Calculated properties

rev-vdW-DF2 gives the reaction CH3CO* → CH3C* + O* on W(110) a length of the breaking C-O bond in the transition state of 1.78 angstrom, an abs(ν_imag) at the TS, rigid slab of 390 cm^-1, a net atomic Bader charges summed over the adsorbate in the transition state of -1.38 e and a zero-point energy correction to the forward activation energy of -0.04 eV.
rev-vdW-DF2 gives the reaction acac* → CH3CCHC(CH3)O* + O* on Si-terminated CoSi2(111) (acac: acetylacetonate) a length of the breaking C-O bond in the transition state of 1.98 angstrom, an abs(ν_imag) at the TS, rigid slab of 241 cm^-1, a net atomic Bader charges summed over the adsorbate in the transition state of -2.17 e and a zero-point energy correction to the forward activation energy of -0.03 eV.
rev-vdW-DF2 predicts that CH₃C(C)O* dissociation to CH₃CC* + O* over the Ru/Si-terminated CsCl-type RuSi(110) slab (remark: the barrier may be far too high, as the path may not begin at the reactant's lowest pose) has a length of the breaking C-O bond in the transition state of 1.97 angstrom, an abs(ν_imag) at the TS, rigid slab of 315 cm^-1, a net atomic Bader charges summed over the adsorbate in the transition state of -2.03 e and a zero-point energy correction to the forward activation energy of -0.06 eV.
rev-vdW-DF2 gives the O-transfer step from adsorbed CH₃C(O)CHC(CH₂)O to the Mo(321) surface, CH₃C(O)CHC(CH₂)O* → CH₃CCHC(CH₂)O* + O* a length of the breaking C-O bond in the transition state of 1.80 angstrom, an abs(ν_imag) at the TS, rigid slab of 407 cm^-1, a net atomic Bader charges summed over the adsorbate in the transition state of -2.27 e and a zero-point energy correction to the forward activation energy of -0.07 eV.
rev-vdW-DF2 gives the O-transfer step from adsorbed CH₂CHCHCH₂O to the Rh(111) surface, CH₂CHCHCH₂O* → CH₂CHCHCH₂* + O* a length of the breaking C-O bond in the transition state of 2.03 angstrom, an abs(ν_imag) at the TS, rigid slab of 380 cm^-1, a net atomic Bader charges summed over the adsorbate in the transition state of -0.65 e and a zero-point energy correction to the forward activation energy of -0.08 eV.
rev-vdW-DF2 predicts that the O-transfer step from adsorbed CCHC(C)CH(C)O to the Ru(101̄1) surface, CCHC(C)CH(C)O* → CCHC(C)CHC* + O* has a length of the breaking C-O bond in the transition state of 1.86 angstrom, an abs(ν_imag) at the TS, rigid slab of 453 cm^-1, a net atomic Bader charges summed over the adsorbate in the transition state of -2.16 e and a zero-point energy correction to the forward activation energy of -0.04 eV.
rev-vdW-DF2 predicts that the reaction COH* → OH* + C* on Si-terminated Mo5Si3(110) has a length of the breaking C-O bond in the transition state of 1.87 angstrom, an abs(ν_imag) at the TS, rigid slab of 343 cm^-1, a net atomic Bader charges summed over the adsorbate in the transition state of -1.31 e and a zero-point energy correction to the forward activation energy of -0.06 eV.
rev-vdW-DF2 predicts that the surface reaction HCHO* → CH₂* + O* on the Si-terminated MnP-type RhSi(011) surface (axes b < a < c) has a length of the breaking C-O bond in the transition state of 2.26 angstrom, an abs(ν_imag) at the TS, rigid slab of 340 cm^-1, a net atomic Bader charges summed over the adsorbate in the transition state of -1.30 e and a zero-point energy correction to the forward activation energy of -0.08 eV.
rev-vdW-DF2 gives the O-transfer step from adsorbed CCCHCHCHCO to the Cu(111) surface, CCCHCHCHCO* → CCHCHCHCC* + O* a length of the breaking C-O bond in the transition state of 1.99 angstrom, an abs(ν_imag) at the TS, rigid slab of 342 cm^-1, a net atomic Bader charges summed over the adsorbate in the transition state of -1.59 e and a zero-point energy correction to the forward activation energy of -0.05 eV.
rev-vdW-DF2 gives the O-transfer step from adsorbed CHCHO to the Co(0001) surface, CHCHO* → C₂H₂* + O* a length of the breaking C-O bond in the transition state of 1.76 angstrom, an abs(ν_imag) at the TS, rigid slab of 435 cm^-1, a net atomic Bader charges summed over the adsorbate in the transition state of -1.25 e and a zero-point energy correction to the forward activation energy of -0.08 eV.
rev-vdW-DF2 gives the elementary step HCO* → CH* + O* on the Ni-terminated (100) surface of δ-Ni₂Si (axes b < a < c) a length of the breaking C-O bond in the transition state of 1.80 angstrom, an abs(ν_imag) at the TS, rigid slab of 421 cm^-1, a net atomic Bader charges summed over the adsorbate in the transition state of -1.57 e and a zero-point energy correction to the forward activation energy of -0.06 eV.
rev-vdW-DF2 gives the reaction CO* → C* + O* on Si-terminated hexagonal MoSi2(10-11) a length of the breaking C-O bond in the transition state of 1.88 angstrom, an abs(ν_imag) at the TS, rigid slab of 309 cm^-1, a net atomic Bader charges summed over the adsorbate in the transition state of -2.98 e and a zero-point energy correction to the forward activation energy of -0.05 eV.
rev-vdW-DF2 predicts that the fragmentation of adsorbed CHOH into CH and OH adspecies on Al-terminated Al₃Ti(110) has a length of the breaking C-O bond in the transition state of 1.73 angstrom, an abs(ν_imag) at the TS, rigid slab of 247 cm^-1, a net atomic Bader charges summed over the adsorbate in the transition state of -1.61 e and a zero-point energy correction to the forward activation energy of -0.03 eV.
rev-vdW-DF2 predicts that the decomposition of CH₂OH* into CH₂* + OH* on the Si-terminated (021) facet of TiSi₂ in the C49 structure (cell axes a < c < b) (remark: the surface itself rearranges) has a length of the breaking C-O bond in the transition state of 2.06 angstrom, an abs(ν_imag) at the TS, rigid slab of 358 cm^-1, a net atomic Bader charges summed over the adsorbate in the transition state of -1.11 e and a zero-point energy correction to the forward activation energy of -0.11 eV.
rev-vdW-DF2 predicts that the carbon-depositing step COH* → OH* + C* on silicon-terminated TaSi₂(101̄2) has a length of the breaking C-O bond in the transition state of 1.89 angstrom, an abs(ν_imag) at the TS, rigid slab of 388 cm^-1, a net atomic Bader charges summed over the adsorbate in the transition state of -2.21 e and a zero-point energy correction to the forward activation energy of -0.03 eV.
rev-vdW-DF2 gives decomposition of adsorbed CHOH to adsorbed CH and adsorbed OH on Al/Ir-terminated IrAl(110) a length of the breaking C-O bond in the transition state of 2.00 angstrom, an abs(ν_imag) at the TS, rigid slab of 228 cm^-1, a net atomic Bader charges summed over the adsorbate in the transition state of -0.90 e and a zero-point energy correction to the forward activation energy of -0.08 eV.